DFT results

| crystal | symmetry | method | result |
|---|---|---|---|
| monoclinic Cu2CsGeF8 | C2/m, monoclinic | DFT (r2SCAN) | nearest neighbours (Ge–F) 1.80 Å; nearest neighbours (Cu–F) 1.93 Å; nearest neighbours (Cs–F) 3.00 Å |
| tetragonal FeMnTi2 | P4/mmm, tetragonal | DFT (r2SCAN) | nearest neighbours (Ti–Fe) 2.57 Å; nearest neighbours (Ti–Mn) 2.57 Å |